According to HISS, the V_C–B_C center in 4H-CSi (C(k) and C(k) sites, total magnetization 0 μ_B (q = +1) and 1 μ_B (q = 0)) (remark: such values missed their lab check) has an energy released on relaxing charge state +1 from the equilibrium geometry of charge state 0 to its own of 0.73 eV, a mean number of phonons emitted (Huang–Rhys factor) on relaxing in charge state +1 from the charge 0 geometry of 17, an effective phonon energy at charge +1, +1/0 configuration coordinate of 40 meV, an energy released on relaxing charge state 0 from the equilibrium geometry of charge state +1 to its own of 0.62 eV, a mean number of phonons emitted (Huang–Rhys factor) on relaxing in charge state 0 from the charge +1 geometry of 14 and an effective phonon energy at charge 0, +1/0 configuration coordinate of 39 meV.
According to DFT (r2SCAN), the Sn_Si–F_O center in quartz (O2Si) (space group P3221, no. 154) (spin-polarized, total moment 0 μB at charge state +1 and 1 μB at charge state 0, not the lowest-energy structure but a metastable one at charge state +1) (remark: it has rearranged away from the named sites; such values missed their lab check) has an energy released on relaxing charge state +1 from the equilibrium geometry of charge state 0 to its own of 1.73 eV, a mean number of phonons emitted (Huang–Rhys factor) on relaxing in charge state +1 from the charge 0 geometry of 83, an effective phonon energy at charge +1, +1/0 configuration coordinate of 17 meV, an energy released on relaxing charge state 0 from the equilibrium geometry of charge state +1 to its own of 1.93 eV, a mean number of phonons emitted (Huang–Rhys factor) on relaxing in charge state 0 from the charge +1 geometry of 94 and an effective phonon energy at charge 0, +1/0 configuration coordinate of 17 meV.
According to HISS, Au_C in C (space group Fd-3m, no. 227) (spin-polarized, total moment 1 μB at charge state +2 and 2 μB at charge state +1) (remark: the spin is unsure; such values missed their lab check) has an energy released on relaxing charge state +2 from the equilibrium geometry of charge state +1 to its own of 0.23 eV, a mean number of phonons emitted (Huang–Rhys factor) on relaxing in charge state +2 from the charge +1 geometry of 7.9, an effective phonon energy at charge +2, +2/+1 configuration coordinate of 30 meV, an energy released on relaxing charge state +1 from the equilibrium geometry of charge state +2 to its own of 0.21 eV, a mean number of phonons emitted (Huang–Rhys factor) on relaxing in charge state +1 from the charge +2 geometry of 7.3 and an effective phonon energy at charge +1, +2/+1 configuration coordinate of 29 meV.
At the DFT (r2SCAN) level, the V_O–N_O center in corundum (Al2O3) (spin-polarized, total moment 1 μB at charge state +2 and 0 μB at charge state +1, not the lowest-energy structure but a metastable one at charge state +1) (remark: such values missed their lab check) shows an energy released on relaxing charge state +2 from the equilibrium geometry of charge state +1 to its own of 1.39 eV, a mean number of phonons emitted (Huang–Rhys factor) on relaxing in charge state +2 from the charge +1 geometry of 21, an effective phonon energy at charge +2, +2/+1 configuration coordinate of 58 meV, an energy released on relaxing charge state +1 from the equilibrium geometry of charge state +2 to its own of 1.51 eV, a mean number of phonons emitted (Huang–Rhys factor) on relaxing in charge state +1 from the charge +2 geometry of 21 and an effective phonon energy at charge +1, +2/+1 configuration coordinate of 64 meV.
At the DD-r²SCAN level, the V_Zn–Sn_In center in GaInO4Zn (space group P2/m, no. 10) (cation-ordered model, 6-fold O-coordinated In site, mean neighbour distance 2.19 Å, spin moment 1 μB at charge 0 and 0 μB at charge -1) (remark: one charge is never the lowest (negative U); such values missed their lab check) shows an energy released on relaxing charge state 0 from the equilibrium geometry of charge state -1 to its own of 1.14 eV, a mean number of phonons emitted (Huang–Rhys factor) on relaxing in charge state 0 from the charge -1 geometry of 44, an effective phonon energy at charge 0, 0/-1 configuration coordinate of 22 meV, an energy released on relaxing charge state -1 from the equilibrium geometry of charge state 0 to its own of 1.55 eV, a mean number of phonons emitted (Huang–Rhys factor) on relaxing in charge state -1 from the charge 0 geometry of 45 and an effective phonon energy at charge -1, 0/-1 configuration coordinate of 31 meV.
According to HISS, Tc_Si in beta-N4Si3 (space group P63/m, no. 176) (spin-polarized, total moment 0 μB at charge state -1 and 1 μB at charge state -2) (remark: such values missed their lab check) has an energy released on relaxing charge state -1 from the equilibrium geometry of charge state -2 to its own of 0.96 eV, a mean number of phonons emitted (Huang–Rhys factor) on relaxing in charge state -1 from the charge -2 geometry of 22, an effective phonon energy at charge -1, -1/-2 configuration coordinate of 37 meV, an energy released on relaxing charge state -2 from the equilibrium geometry of charge state -1 to its own of 0.82 eV, a mean number of phonons emitted (Huang–Rhys factor) on relaxing in charge state -2 from the charge -1 geometry of 19 and an effective phonon energy at charge -2, -1/-2 configuration coordinate of 35 meV.
At the hybrid DFT (HSE06) level, La on Ca's site in CaF2 (space group Fm-3m) (net spin 0 μB at charge +1 and 1 μB at charge 0) (remark: such values missed their lab check) shows an energy released on relaxing charge state +1 from the equilibrium geometry of charge state 0 to its own of 1.67 eV, a mean number of phonons emitted (Huang–Rhys factor) on relaxing in charge state +1 from the charge 0 geometry of 41, an effective phonon energy at charge +1, +1/0 configuration coordinate of 35 meV, an effective phonon energy at charge 0, +1/0 configuration coordinate of 35 meV and an emission bandwidth at 0 K for hole capture by a center of charge 0 of 0.63 eV.
At the hybrid DFT (HSE06) level, Ag on Zr's site in monoclinic ZrO2 (space group P21/c) (net spin 0 μB at charge +1 and 1 μB at charge 0) (remark: the same atoms are lower as another defect; the spin is unsure; one charge is never the lowest (negative U); from an extrapolated curve; such values missed their lab check) shows an energy released on relaxing charge state +1 from the equilibrium geometry of charge state 0 to its own of 4.39 eV.
According to DD-r²SCAN, Os_Cd in sphalerite-type CdTe (spin-polarized, total moment 0 μB at charge state +2 and 1 μB at charge state +1) (remark: such values missed their lab check) has an energy released on relaxing charge state +2 from the equilibrium geometry of charge state +1 to its own of 0.28 eV, a mean number of phonons emitted (Huang–Rhys factor) on relaxing in charge state +2 from the charge +1 geometry of 31, an effective phonon energy at charge +2, +2/+1 configuration coordinate of 8 meV, an energy released on relaxing charge state +1 from the equilibrium geometry of charge state +2 to its own of 0.28 eV, a mean number of phonons emitted (Huang–Rhys factor) on relaxing in charge state +1 from the charge +2 geometry of 29 and an effective phonon energy at charge +1, +2/+1 configuration coordinate of 9 meV.
At the HISS level, Ta on Ge's site in rutile GeO2 (space group P42/mnm) (net spin 0 μB at charge +1 and 1 μB at charge 0) (remark: such values missed their lab check) shows an energy released on relaxing charge state +1 from the equilibrium geometry of charge state 0 to its own of 0.87 eV, a mean number of phonons emitted (Huang–Rhys factor) on relaxing in charge state +1 from the charge 0 geometry of 12, an effective phonon energy at charge +1, +1/0 configuration coordinate of 64 meV, an energy released on relaxing charge state 0 from the equilibrium geometry of charge state +1 to its own of 0.85 eV, a mean number of phonons emitted (Huang–Rhys factor) on relaxing in charge state 0 from the charge +1 geometry of 12 and an effective phonon energy at charge 0, +1/0 configuration coordinate of 62 meV.
According to DFT (r2SCAN), N_O in A-La2O3 (spin-polarized, total moment 1 μB at charge state +6 and 0 μB at charge state +5, not the lowest-energy structure but a metastable one at charge state +5) (remark: it has rearranged away from the named sites; one charge is never the lowest (negative U); an unsure charge correction; one charge would lose its carrier to a band; such values missed their lab check) has an energy released on relaxing charge state +5 from the equilibrium geometry of charge state +6 to its own of 1.99 eV.
According to DFT (r2SCAN), interstitial Ru in zinc-blende GaAs (space group F-43m) (net spin 0 μB at charge +2 and 1 μB at charge +1) (remark: such values missed their lab check) has an energy released on relaxing charge state +2 from the equilibrium geometry of charge state +1 to its own of 0.16 eV, a mean number of phonons emitted (Huang–Rhys factor) on relaxing in charge state +2 from the charge +1 geometry of 12, an effective phonon energy at charge +2, +2/+1 configuration coordinate of 13 meV, an energy released on relaxing charge state +1 from the equilibrium geometry of charge state +2 to its own of 0.15 eV, a mean number of phonons emitted (Huang–Rhys factor) on relaxing in charge state +1 from the charge +2 geometry of 12 and an effective phonon energy at charge +1, +2/+1 configuration coordinate of 12 meV.
At the DD-r²SCAN level, Ir_In in bixbyite In2O3 (In site with 6 O ligands, mean bond length 2.18 Å, net spin moment 1 μB when the charge is +1 and 0 μB when it is 0) (remark: such values missed their lab check) shows an energy released on relaxing charge state +1 from the equilibrium geometry of charge state 0 to its own of 0.74 eV, a mean number of phonons emitted (Huang–Rhys factor) on relaxing in charge state +1 from the charge 0 geometry of 14, an effective phonon energy at charge +1, +1/0 configuration coordinate of 50 meV, an energy released on relaxing charge state 0 from the equilibrium geometry of charge state +1 to its own of 0.76 eV, a mean number of phonons emitted (Huang–Rhys factor) on relaxing in charge state 0 from the charge +1 geometry of 14 and an effective phonon energy at charge 0, +1/0 configuration coordinate of 48 meV.
According to DFT (r2SCAN), the H_i–Sn_Zn center in B4 OZn (spin-polarized, total moment 1 μB at charge state +2 and 0 μB at charge state +1) (remark: one charge is never the lowest (negative U); the pair isn't bound at some charges; from an extrapolated curve; such values missed their lab check) has an energy released on relaxing charge state +2 from the equilibrium geometry of charge state +1 to its own of 0.64 eV and a mean number of phonons emitted (Huang–Rhys factor) on relaxing in charge state +2 from the charge +1 geometry of 21.
At the DD-r²SCAN level, Rh_Ga in CuAu-I ordered As2GaIn (space group P-4m2, no. 115) (spin-polarized, total moment 1 μB at charge state +1 and 2 μB at charge state 0) (remark: the spin is unsure; such values missed their lab check) shows an energy released on relaxing charge state +1 from the equilibrium geometry of charge state 0 to its own of 0.12 eV, a mean number of phonons emitted (Huang–Rhys factor) on relaxing in charge state +1 from the charge 0 geometry of 9.1, an effective phonon energy at charge +1, +1/0 configuration coordinate of 12 meV, an energy released on relaxing charge state 0 from the equilibrium geometry of charge state +1 to its own of 0.13 eV, a mean number of phonons emitted (Huang–Rhys factor) on relaxing in charge state 0 from the charge +1 geometry of 9.6 and an effective phonon energy at charge 0, +1/0 configuration coordinate of 12 meV.
According to DFT (r2SCAN), Zn_Sn in rutile O2Sn (spin-polarized, total moment 2 μB at charge state 0 and 1 μB at charge state -1) (remark: the same atoms are lower as another defect; from an extrapolated curve; such values missed their lab check) has an energy released on relaxing charge state 0 from the equilibrium geometry of charge state -1 to its own of 0.33 eV and a mean number of phonons emitted (Huang–Rhys factor) on relaxing in charge state 0 from the charge -1 geometry of 5.4.
According to HISS, the V_N–Mn_Ga center in hexagonal GaN (spin-polarized, total moment 5 μB at charge state 0 and 4 μB at charge state -1) (remark: such values missed their lab check) has an energy released on relaxing charge state 0 from the equilibrium geometry of charge state -1 to its own of 0.81 eV, a mean number of phonons emitted (Huang–Rhys factor) on relaxing in charge state 0 from the charge -1 geometry of 28, an effective phonon energy at charge 0, 0/-1 configuration coordinate of 25 meV, an energy released on relaxing charge state -1 from the equilibrium geometry of charge state 0 to its own of 0.78 eV, a mean number of phonons emitted (Huang–Rhys factor) on relaxing in charge state -1 from the charge 0 geometry of 25 and an effective phonon energy at charge -1, 0/-1 configuration coordinate of 27 meV.
According to hybrid DFT (HSE06), the V_Ge–P_Ge center in zinc-blende GeSi (alloy with ordered site occupancy, spin-only moment 0 μ_B at charge state +1, 1 μ_B at charge state 0, higher-energy metastable configuration at charge state 0) (remark: the same atoms are lower as another defect; such values missed their lab check) has an energy released on relaxing charge state +1 from the equilibrium geometry of charge state 0 to its own of 0.15 eV, a mean number of phonons emitted (Huang–Rhys factor) on relaxing in charge state +1 from the charge 0 geometry of 15, an effective phonon energy at charge +1, +1/0 configuration coordinate of 10 meV, an energy released on relaxing charge state 0 from the equilibrium geometry of charge state +1 to its own of 0.18 eV, a mean number of phonons emitted (Huang–Rhys factor) on relaxing in charge state 0 from the charge +1 geometry of 18 and an effective phonon energy at charge 0, +1/0 configuration coordinate of 10 meV.
At the DFT (r2SCAN) level, the N_Ge–Al_Ge center in α-Ge (spin-polarized, total moment 0 μB at charge state 0 and 1 μB at charge state -1) (remark: one charge is never the lowest (negative U); from an extrapolated curve; such values missed their lab check) shows an energy released on relaxing charge state -1 from the equilibrium geometry of charge state 0 to its own of 0.20 eV and a mean number of phonons emitted (Huang–Rhys factor) on relaxing in charge state -1 from the charge 0 geometry of 18.
At the DD-r²SCAN level, the Ti_Hf–F_O center in baddeleyite-type HfO2 (O site with Hf coordination number 3 and average bond distance 2.08 Å, supercell moment 0 μB for charge +1, 1 μB for charge 0, metastable atomic arrangement for charge 0) (remark: such values missed their lab check) shows an energy released on relaxing charge state +1 from the equilibrium geometry of charge state 0 to its own of 1.11 eV, a mean number of phonons emitted (Huang–Rhys factor) on relaxing in charge state +1 from the charge 0 geometry of 21, an effective phonon energy at charge +1, +1/0 configuration coordinate of 49 meV, an energy released on relaxing charge state 0 from the equilibrium geometry of charge state +1 to its own of 1.16 eV, a mean number of phonons emitted (Huang–Rhys factor) on relaxing in charge state 0 from the charge +1 geometry of 23 and an effective phonon energy at charge 0, +1/0 configuration coordinate of 46 meV.
According to HISS, S on Si's site next to Se on Si's site in diamond cubic Si (space group Fd-3m) (net spin 1 μB at charge +1 and 0 μB at charge 0) (remark: depends on the cell's size; such values missed their lab check) has an energy released on relaxing charge state +1 from the equilibrium geometry of charge state 0 to its own of 0.01 eV, a mean number of phonons emitted (Huang–Rhys factor) on relaxing in charge state +1 from the charge 0 geometry of 0.53, an effective phonon energy at charge +1, +1/0 configuration coordinate of 25 meV, an energy released on relaxing charge state 0 from the equilibrium geometry of charge state +1 to its own of 0.01 eV, a mean number of phonons emitted (Huang–Rhys factor) on relaxing in charge state 0 from the charge +1 geometry of 0.52 and an effective phonon energy at charge 0, +1/0 configuration coordinate of 24 meV.
At the hybrid DFT (HSE06) level, the H_i–Mg_Hf center in HfO4Zr (space group Pc, no. 7) (spin-polarized, total moment 1 μB at charge state -2 and 0 μB at charge state -3) (remark: one charge is never the lowest (negative U); the pair isn't bound at some charges; from an extrapolated curve; such values missed their lab check) shows an energy released on relaxing charge state -3 from the equilibrium geometry of charge state -2 to its own of 3.05 eV.
At the hybrid DFT (HSE06) level, vanadium replacing Ti in rutile O2Ti (spin-polarized, total moment 0 μB at charge state +1 and 1 μB at charge state 0) (remark: depends on the cell's size; such values missed their lab check) shows an energy released on relaxing charge state +1 from the equilibrium geometry of charge state 0 to its own of 1.17 eV, a mean number of phonons emitted (Huang–Rhys factor) on relaxing in charge state +1 from the charge 0 geometry of 30, an effective phonon energy at charge +1, +1/0 configuration coordinate of 34 meV, an energy released on relaxing charge state 0 from the equilibrium geometry of charge state +1 to its own of 1.38 eV, a mean number of phonons emitted (Huang–Rhys factor) on relaxing in charge state 0 from the charge +1 geometry of 43 and an effective phonon energy at charge 0, +1/0 configuration coordinate of 28 meV.
According to HISS, Ti_B in BN (space group F-43m, no. 216) (spin-polarized, total moment 0 μB at charge state +1 and 1 μB at charge state 0) (remark: such values missed their lab check) has an energy released on relaxing charge state +1 from the equilibrium geometry of charge state 0 to its own of 0.57 eV, a mean number of phonons emitted (Huang–Rhys factor) on relaxing in charge state +1 from the charge 0 geometry of 4.6, an effective phonon energy at charge +1, +1/0 configuration coordinate of 112 meV, an energy released on relaxing charge state 0 from the equilibrium geometry of charge state +1 to its own of 0.59 eV, a mean number of phonons emitted (Huang–Rhys factor) on relaxing in charge state 0 from the charge +1 geometry of 4.8 and an effective phonon energy at charge 0, +1/0 configuration coordinate of 114 meV.